First-principles data

compound; space group; functional; density [g/cm³]; ⟨d_NN⟩ [Å]; lattice parameter a [Å]; cell parameter along the b axis [Å]; lattice constant c [Å]; average distance from Na to its 4 nearest neighbors [Å]
BaLaNaS3; Cmcm, orthorhombic; hybrid DFT (HSE06); 3.993; 2.750; 4.360; 13.90; 10.85; 2.607